compound; symmetry; case; functional; remark; result; experiment
chalcopyrite CuAlSe2; -; -; r2SCAN; -; calculated least direct gap 1.50 eV; band gap = 2.7 eV (chalcopyrite, 298 K)
MgO; Fm-3m; O vacancy; HSE06; -; "transition level above valence band (+2/+1) 2.56 eV; transition level below conduction band (+2/+1) 3.98 eV; transition level above valence band (+1/0) 3.78 eV; transition level below conduction band (+1/0) 2.76 eV"; -
Na2UTe2O10; C2/m, #12; (20-1) face, O termination above Na, from the bulk band edges; HSE06; -; ionization energy 8.47 eV; -
CuTeSe; Pnma, #62; -; r²SCAN+rVV10; -; states at Fermi level with spin-orbit coupling 0.40 per eV per atom; -
kesterite Cu2MgSnSe4; -; vacant Cu site (Va_{Cu}), 2c (0, 0.5, 0.25); DD-RSH-CAM; -; "transition level above valence band (0/-1) 0.05 eV; transition level below conduction band (0/-1) 1.30 eV"; -
lautite (CuAsS); Pnma; neutral Cu vacancy, Cu-rich; r2SCAN; -; "unrelaxed formation energy 0.49 eV; change of net moment 0.0 μB"; -
CuAl3P2Se2; P-4m2, #115; P-site C (C_{P}), growth conditions most conducive to defect formation; r²SCAN with HSE06 band edges; -; formation energy with Fermi level in mid gap 1.20 eV; -
diamond cubic Si; Fd-3m; Zn on Si's site next to interstitial Cu; HSE06; -; "transition level above valence band (+1/0) 0.06 eV; transition level below conduction band (+1/0) 1.09 eV; transition level above valence band (0/-1) 0.36 eV; transition level below conduction band (0/-1) 0.78 eV"; -
Y2TeSe2; Immm, #71; Se-site Br (Br_{Se}), growth conditions most conducive to defect formation; r²SCAN+rVV10 with HSE06 band edges; -; "formation energy with Fermi level at valence band top (charge +1) -1.32 eV; formation energy with Fermi level at valence band top (charge 0) 0.79 eV"; -
Sc0.2In1.8Si2O7; C2/m, #12; random alloy; r2SCAN; -; volume 11.9 Å³/atom; -
chalcopyrite CuGaS2; I-42d, #122; Ga-on-Cu antisite defect (Ga_{Cu}); r²SCAN with HSE06 band edges; -; "unpaired electrons (charge +2) 0.00; unpaired electrons (charge +1) 1; unpaired electrons (charge 0) 0.00"; -
Sr2InGa7; P-4m2; (001) surface, ending in half a plane of Sr over Ga and InGa; r2SCAN; -; work function 2.96 eV; -
Rb2SrThS4; P2/m; Sr vacancy, in the growth that favours it most; r²SCAN+rVV10 with HSE06 band edges; further charges may be stable; "formation energy with Fermi level at valence band top (charge +4) 0.89 eV; formation energy with Fermi level at valence band top (charge +3) 0.79 eV; formation energy with Fermi level at valence band top (charge +2) 1.02 eV; formation energy with Fermi level at valence band top (charge +1) 2.14 eV; formation energy with Fermi level at valence band top (charge 0) 2.97 eV; formation energy with Fermi level at valence band top (charge -1) 3.74 eV"; -
PtSnTe; Pca2_1, #29; vacant Te site (Va_{Te}), growth conditions most conducive to defect formation; r²SCAN with HSE06 band edges; -; "formation energy with Fermi level at valence band top (charge +2) 1.60 eV; formation energy with Fermi level at valence band top (charge +1) 1.74 eV; formation energy with Fermi level at valence band top (charge 0) 1.90 eV"; -
LuV0.5Co0.5O3; Pnma, #62; random alloy; r²SCAN+U; -; volume 10.7 Å³/atom; -
Hf2Cr2C3; C2/m, #12; (100) face, a half-occupied layer of C termination above Hf; r2SCAN; -; surface energy 3.02 J/m2; -